Computed values

Crystal	Symmetry	Case	Theory	Bulk modulus [GPa]
H4 K2 Ni1	I4/mmm	on the lattice of Rb2NiH4	PET-OMat-S (machine-learned potential)	8
Mn1 Os1 Si2	P2_1	-	PET-OMat-S (machine-learned potential)	186
Bi1 Sb1 Ta2 Ti2	I4mm	-	PET-MAD-S 1.6 (machine-learned potential)	93
La2Ni2O7	Fd-3m	-	DFT-PBEsol	177